Task: estimate the hybrid DFT (HSE06) result for AgZnInSe3 [I-42d].
Answer: calculated band gap 1.25 eV